| Crystal | Symmetry | System | Method | Remark | Result |
|---|---|---|---|---|---|
| Fe4As3PTe4 | P1 | - | HSE06 | - | mean distance from As to its 3 nearest neighbours 2.319 Å |
| GaPSe4 | P-42c | at 1.5 GPa | HSEsol+SOC | - | computed band gap 2.2 eV |
| Tl2CuSbS4 | I-42m | - | PET-OMAD-S (machine-learned potential) | - | volume 27 Å³ per atom |
| Rb2LiBi | Cmcm | +1% biaxial strain in the (001) plane | HSE06 | - | volume 42 Å³ per atom |
| Rb2TaSI5 | I4mm | - | OFR2 | doubtful | hole mass (harmonic mean over directions) 0.792 m_e |
| LuAgSSe | R-3m | -3% biaxial strain in the (11-20) plane | r2SCAN | - | lowest optical phonon at the zone centre (negative if imaginary) 45.46 cm⁻¹; mean electronic relative permittivity 7.653; long-wavelength refractive index (mean over directions) 2.766 |
| Ag2SiS3 | Cc | -3% uniaxial strain along [010] | r2SCAN | - | volume 21 Å³ per atom |
| Cd3HgS3Te | Pmm2 | - | r2SCAN | - | volume 28 Å³ per atom |